KBr(100) with a ZnGeAs2(110) overlayer, lattice match 2; r²SCAN+rVV10; interface separation energy 0.195 J/m2; smallest cross-interface atomic separation 3.49 Å; interfacial dipole 0.305 eV
PbTe(110) with a SrTiO3(110) overlayer; r²SCAN+rVV10; interface separation energy 0.421 J/m2; smallest cross-interface atomic separation 2.46 Å; interfacial dipole 0.00354 eV
SrO(100) with a Fe3Si(100) overlayer; r²SCAN+rVV10 (remark: this method failed a lab check: work of separation); interface separation energy 1.16 J/m2
orthorhombic BaTiO3(100) with a PrN(100) overlayer; r²SCAN+rVV10; interface separation energy 1.45 J/m2; smallest cross-interface atomic separation 1.87 Å; interfacial dipole -2.15 eV
P63/mmc CuS(0001) on P63/mmc Ru(0001); r²SCAN+rVV10; interface separation energy 2.64 J/m2; smallest cross-interface atomic separation 2.33 Å; work function difference (CuS minus Ru) 0.402 eV
GaAs(110) with a LaRhO3(001) overlayer; r²SCAN+rVV10; interface separation energy 1.81 J/m2; smallest cross-interface atomic separation 1.89 Å; interfacial dipole -0.528 eV
CaF2(110) with a ZnSnF6(01-12) overlayer; r²SCAN+rVV10; interface separation energy 0.266 J/m2; smallest cross-interface atomic separation 2.34 Å; interfacial dipole -0.195 eV
MgS(100) with a MgSc2S4(110) overlayer; r²SCAN+rVV10; interface separation energy 0.483 J/m2; smallest cross-interface atomic separation 2.55 Å; interfacial dipole 0.261 eV